Sb segregant at the coincidence interface between Mo(110) and β-Si3N4(0001), one impurity atom per 1.05 nm², near-coincidence match of 15:2 surface cells, in-plane rotation 19.5°, misfit accommodated by straining Si3N4 3.6% and 1.5%; PBEsol (remark: not checked against measurements; an idealized interface, with no sites tried inside the Si3N4); impurity segregation energy from substitutional solution in bulk molybdenum, energetically most favourable site (negative if bound) -1.32 eV
non-crystalline In-Ga oxide of metal composition In:Ga = 2:1, Ga atom (neighbours O at 1.84, 1.86, 1.86 and 1.89 Å; nearest metal Ga at 3.02 Å), pristine structure from quench run 8; r2SCAN ΔSCF (remark: not checked against measurements; a learned potential made the glass); ΔBE(Ga 2p) relative to the Ga mean in the defect-free film 0.14 eV
non-crystalline In-Ga oxide of metal composition In:Ga = 1:5, Ga atom (bonded to 5 O; to 4 O without the defect; 3.50 Å from the defect) at interstitial H (charge -1; as H on metal; nearest metals Ga at 1.5 Å, In at 2.2 Å, Ga at 2.7 Å, Ga at 3.1 Å and Ga at 3.2 Å); r²SCAN (remark: not checked against measurements; a learned potential made the glass; usually not the lowest form at this charge; without the cell's charged background, about 0.2 eV higher per unit of positive charge; with the core hole its sign may differ); initial-state Ga 1s core-level binding energy shift relative to the Ga average in the defect-free film -0.33 eV; initial-state ΔBE(Ga 1s) vs. the same atom without the defect -0.10 eV
Co monomer on Au(100); r2SCAN+rVV10 (remark: this method missed its lab check on metal adatoms); ΔE_ads from the free atom (negative = exothermic) -3.750 eV
non-crystalline Ga-Zn oxide of metal composition Ga:Zn = 1:1, O atom (bonded to 2 Ga and 1 Zn; 2.28 Å from the defect) at an O vacancy with one H 2.2 Å away (charge -1; as H on metal; the missing O was bonded to 1 Ga and 3 Zn; the metals nearest to the vacant site are Zn at 1.5 Å, Zn at 1.9 Å, Zn at 2.1 Å, Ga at 2.3 Å and Ga at 3.4 Å); LAK on r2SCAN geometries (remark: such values missed their lab check; a learned potential made the glass; the structure isn't a minimum in HSE06; metals trap two of the electrons); oxygen-17 quadrupolar coupling C_Q 4.34 MHz
gaseous WO2I, name: iododioxotungsten; G0W0@ωB97X-D3(BJ)//ωB97X-D3(BJ) (remark: not checked against measurements); binding energy of the occupied level numbered 7 from the HOMO, degenerate sets counted once 13.1 eV; binding energy of the occupied level numbered 8 from the HOMO, degenerate sets counted once 13.5 eV; binding energy of the occupied level numbered 9 from the HOMO, degenerate sets counted once 13.8 eV; binding energy of the occupied level numbered 10 from the HOMO, degenerate sets counted once 14.3 eV; binding energy of the occupied level numbered 11 from the HOMO, degenerate sets counted once 14.6 eV; binding energy of the occupied level numbered 12 from the HOMO, degenerate sets counted once 21.8 eV
ordered Hf0.5Zr0.5O2 (P-1, No. 2), Re substitutional on Zr, atomically ordered alloy; HSE06; zero-phonon line energy E_ZPL for capture of a hole by the defect with charge 0 2.97 eV; reorganization energy for hole capture by the q = 0 defect 1.41 eV; mean phonon energy Eph for capture of a hole by the 0 charge state 57 meV; lower bound to the Huang-Rhys S factor for hole capture at a centre in charge state 0 24.7; classical energy barrier for hole capture by multiphonon emission at charge 0 0.44 eV; emission peak energy for radiative hole capture in charge state 0 1.57 eV
Al/H co-substituted tetragonal HfO2 of space group P42/nmc, with Al on 3.12% of cation sites and H on 1.56% of anion sites, 0 GPa, Hf31AlO63H quasirandom supercell, single configuration; HSE06 (remark: not checked against measurements; the tetragonal cell is distorted, and is tetragonal only on average); computed band gap Eg (counting any defect levels) 5.98 eV